First-principles data

With r2SCAN+D4, we obtain for neutral interstitial Cu in BaCu₂O₃ in Cmmm (36-atom cell, μ_i = μ_i(pure element)) an E_f of 0.87 eV.
With r2SCAN-L, we obtain for a neutral Nb vacancy (site 3 of 3) in Nb3VN4 in P3m1 (32-atom cell, from the pure elements) (remark: doubtful: it includes the strain energy of another functional's geometry) an E_f of 2.92 eV.
Calculations on a neutral Sb-on-Sr antisite defect in Sr₂ScSbO₆ in I4/m (30-atom cell, μ_i = μ_i(pure element)) with HSE06 hybrid DFT (remark: doubtful: it includes the strain energy of another functional's geometry) yield an E_f of 6.96 eV.
With HSE06 hybrid DFT, we obtain for a neutral Li vacancy defect (site 1 of 2) in LiO in P6̄m2 (48-atom host supercell, O-rich regime) (remark: doubtful: it includes the strain energy of another functional's geometry) an E_f of 1.50 eV.